Compound  Symmetry  Functional  Size of the spin moment per chromium atom with spin-orbit interaction included [μB]
CrZr$_{3}$Te$_{8}$  R$\bar{3}$m, #166  r2SCAN+rVV10  3.11